Computed values

crystal	space group	theory	E(VB) − E(VB−1) [eV]
C₅H₄NBr₃	#12	r²SCAN+rVV10	0.02